Calculated properties

Compound, Symmetry, System, Method, N(E) within ~0.4 eV of E_F [states/eV per atom]
Ta4RhCo, P4/mcc, "Cu-on-Co substitution (Cu(Co)), 1 of 4 replaced", DFT (PBEsol), 0.852
BaCu2In, R-3m, "Sn-on-In substitution (Sn(In)), 1 of 8 replaced", DFT (PBEsol), 0.526